Simulation summary

formula  symmetry  method  mean phonon frequency (Th) [cm-1]  mean phonon frequency (Rh) [cm-1]  mean phonon frequency (Ga) [cm-1]
GaRhTh  P-62m  r2SCAN meta-GGA  88  111  146